Computed values

## zinc blende SiSn, +1.5% biaxial strain in the (111) plane, other dimensions held
GLLB-SC results
hole effective mass m_h* harmonically averaged over directions: 0.099 m0

## β-TaLi3O4 (C2/c)
DFT-PBEsol results
remark: doubtful
hole effective mass m_h* harmonically averaged over directions: 1.819 m0

## InCs2H5 (P4/mmm), +2% uniaxial strain along [110]
BLYP results
hole effective mass m_h* harmonically averaged over directions: 0.872 m0

## C7H4I2Se (P21/m)
rVV10 results
remark: doubtful
hole effective mass m_h* harmonically averaged over directions: 1.286 m0

## Al2InP3 (C2/m), at 1 GPa
DFT-PBEsol results
remark: doubtful
hole effective mass m_h* harmonically averaged over directions: 0.334 m0

## CO2 (Pnma), at 2 GPa
r2SCAN+D3(BJ) results
hole effective mass m_h* harmonically averaged over directions: 3.231 m0

## Be2AsN3 (Cmc2_1)
MVS results
hole effective mass m_h* harmonically averaged over directions: 0.680 m0

## B2PAs (R3m), +1.2% biaxial strain in the (10-10) plane
GFN1-xTB (tight binding) results
hole effective mass m_h* harmonically averaged over directions: 0.226 m0
strain energy: 4.233 meV/atom
average in-plane stress (σ_xx + σ_yy)/2 (tensile > 0): 4.422 GPa